Computed values

Compound; Symmetry; Case; experiment; Theory; Remark; Result
YPd9In2 intermetallic; P4/mmm; neutral antisite Y on the In sublattice, calculated in a cell of 24 atoms; -; HISS; -; density of states within about 0.4 eV of the Fermi level 0.255 states/eV per atom
CuAl2-type FeSn2; -; -; ordered moment 1.64 μB (C16 (CuAl2 type), for Fe, 5 K); r2SCAN+rVV10; not the ground state; "density of states within about 0.4 eV of the Fermi level 0.490 states/eV per atom; spin polarisation near the Fermi level -15.41 %; largest spin moment on one atom 2.384 μB"
Zn3GeSb4; I-42m; neutral Zn vacancy (site 1 of 2), 32-atom cell; -; SCAN+rVV10; -; density of states within about 0.4 eV of the Fermi level 0.450 states/eV per atom
Mo2CrRuN4 (molybdenum chromium ruthenium nitride); P3m1; -; -; DFT (LDA); -; density of states within about 0.4 eV of the Fermi level 0.639 states/eV per atom
In4GaTe3Se2; C2/m; neutral antisite Ga on the In sublattice (site 1 of 2), calculated in a cell of 30 atoms; -; DFT-r2SCAN; -; density of states within about 0.4 eV of the Fermi level 0.416 states/eV per atom
WN (tungsten nitride); Pm-3m; O at the N position, 1-in-12 replacement; -; DFT-HSE06; -; density of states within about 0.4 eV of the Fermi level 0.208 states/eV per atom
TiMo6Al intermetallic; C2/m; neutral O at an interstitial site, calculated in a cell of 24 atoms; -; r2SCAN+D3(BJ)-ATM; -; density of states within about 0.4 eV of the Fermi level 0.608 states/eV per atom
Cs3OsO4 (cesium osmium oxide); I4/mmm; -; -; DFT-r2SCAN; doubtful: the cell's symmetry or starting geometry may have kept it from a lower structure; density of states within about 0.4 eV of the Fermi level 0.352 states/eV per atom
Mo4AgCuAl10 intermetallic; Pmmm; neutral antisite Al on the Mo sublattice (site 1 of 3), calculated in a cell of 32 atoms; -; DFT-r2SCAN; -; density of states within about 0.4 eV of the Fermi level 0.261 states/eV per atom
YSc2Hf3N6 (yttrium scandium hafnium nitride); C2/m; neutral Sc vacancy, calculated in a cell of 36 atoms; -; DFT-HSE06; -; density of states within about 0.4 eV of the Fermi level 0.177 states/eV per atom
NiTa2S6 (nickel tantalum sulfide); -; neutral Ta vacancy in a sheet, calculated in a cell of 27 atoms; -; DFT-PBEsol; -; density of states within about 0.4 eV of the Fermi level 0.197 states/eV per atom
Zr3SnSi (zirconium tin silicide); Cmmm; -; -; DFT-PBEsol; -; density of states within about 0.4 eV of the Fermi level 0.736 states/eV per atom
Au5Cu6Zn intermetallic; Immm; -; -; vdW-DF2; -; density of states within about 0.4 eV of the Fermi level 0.286 states/eV per atom
La5InAl4 intermetallic; P4/mmm; neutral Al vacancy (site 2 of 2), calculated in a cell of 40 atoms; -; DFT-PBEsol; -; density of states within about 0.4 eV of the Fermi level 0.681 states/eV per atom
Co2AlGe (cobalt aluminum germanide); Fm-3m; Si at the Al position, 1-in-8 replacement; -; r2SCAN+rVV10; -; "density of states within about 0.4 eV of the Fermi level 0.274 states/eV per atom; spin polarisation near the Fermi level 38.81 %; net spin moment of the cell 11.48 μB; largest spin moment on one atom 0.853 μB"
BaIrIn4 intermetallic; Pmma; -; -; DFT (LDA); -; density of states within about 0.4 eV of the Fermi level 0.361 states/eV per atom
Ta2W2Se7Te; Pm; neutral antisite Te on the Ta sublattice (next to 6 Se), calculated in a cell of 24 atoms; -; optB88-vdW; -; density of states within about 0.4 eV of the Fermi level 0.441 states/eV per atom
Mg2B (magnesium boride); P-3m1; -; -; MVS; -; density of states within about 0.4 eV of the Fermi level 0.228 states/eV per atom
Ca2Zn3Ga4Al; P-4m2; neutral Zn vacancy (5-fold site), 40-atom cell; -; DFT-r2SCAN; -; density of states within about 0.4 eV of the Fermi level 0.300 states/eV per atom
Sr5Ca2 intermetallic; C2/m; -; -; mBEEF; -; density of states within about 0.4 eV of the Fermi level 1.067 states/eV per atom
C54 TiSi2; Fddd; -; -; SOGGA; -; density of states within about 0.4 eV of the Fermi level 0.373 states/eV per atom
W2Re2SSe7; P1; neutral antisite W on the Se sublattice (site 3 of 7), calculated in a cell of 24 atoms; -; rVV10; doubtful: the cells may differ in a second way, such as a distortion that only some of them made, so their differences needn't come from the stated change; density of states within about 0.4 eV of the Fermi level 0.441 states/eV per atom
Ti4C2GeSn; P-6m2; Zn at the Sn position, 1-in-4 replacement; -; r2SCAN+SOC; -; density of states within about 0.4 eV of the Fermi level 0.388 states/eV per atom
Au3Cu12Zn11Ag intermetallic; Fmm2; -; -; r2SCAN+D4+SOC; doubtful; density of states within about 0.4 eV of the Fermi level 0.290 states/eV per atom
Co5Ni4 intermetallic; I4/mmm; Fe at the Co position (next to 8 Co and 4 Ni), 1-in-15 replacement; -; DFT-PBEsol; -; "density of states within about 0.4 eV of the Fermi level 1.101 states/eV per atom; spin polarisation near the Fermi level -58.14 %; net spin moment of the cell 32.61 μB; largest spin moment on one atom 2.560 μB"
NbMoN (niobium molybdenum nitride); P3m1; Pb at the Nb position, 1-in-9 replacement; -; r2SCAN-L; -; density of states within about 0.4 eV of the Fermi level 0.648 states/eV per atom
6R-TaSe2; -; Na at the Ta position (site 1 of 2), 1-in-8 replacement; -; HISS; doubtful: the cells may differ in a second way, such as a distortion that only some of them made, so their differences needn't come from the stated change; density of states within about 0.4 eV of the Fermi level 0.334 states/eV per atom
AuSn5Sb4 (gold tin antimonide); I4/mmm; neutral antisite Sn on the Sb sublattice (site 1 of 2), calculated in a cell of 30 atoms; -; DFT-r2SCAN; -; density of states within about 0.4 eV of the Fermi level 0.468 states/eV per atom
Mg5In intermetallic; Cmmm; neutral antisite Mg on the In sublattice, calculated in a cell of 36 atoms; -; DFT-PBEsol; -; density of states within about 0.4 eV of the Fermi level 0.453 states/eV per atom
Zr2TiAl3 intermetallic; P63/mmc; -; -; vdW-DF3-opt2; -; density of states within about 0.4 eV of the Fermi level 0.953 states/eV per atom
Fe5Pt4Pd intermetallic; P2/m; Cr at the Fe position (next to 4 Fe, 2 Pd and 6 Pt), 1-in-20 replacement; -; DFT-HSE06; doubtful: the cell isn't fully relaxed; "density of states within about 0.4 eV of the Fermi level 0.256 states/eV per atom; spin polarisation near the Fermi level -23.75 %; net spin moment of the cell 75.79 μB; largest spin moment on one atom 3.660 μB"
Mn; Cmcm; neutral single vacancy (11-fold site), calculated in a cell of 24 atoms; -; DFT (LDA); -; "density of states within about 0.4 eV of the Fermi level 1.415 states/eV per atom; net spin moment of the cell 0.002 μB; largest spin moment on one atom 0.004 μB"